[r²SCAN+rVV10] monoclinic Li2CaGeCl6 in #15: modulus of the calcium nuclear quadrupole coupling e²Qq/h = 0.657 MHz, highest nuclear quadrupole resonance frequency of calcium = 0.141 MHz, main component Vzz of the EFG tensor at Ge = -3.54 ×10²¹ V/m², asymmetry parameter of the electric field gradient at Ge = 0.80, modulus of the germanium nuclear quadrupole coupling e²Qq/h = 16.8 MHz, highest nuclear quadrupole resonance frequency of germanium = 2.64 MHz
[r²SCAN] tetragonal Ta2RuPdSn2 in #122: modulus of the ruthenium nuclear quadrupole coupling e²Qq/h = 12.8 MHz, highest nuclear quadrupole resonance frequency of ruthenium = 3.85 MHz, main component Vzz of the EFG tensor at Sn = -3.73 ×10²¹ V/m², asymmetry parameter of the electric field gradient at Sn = 0.84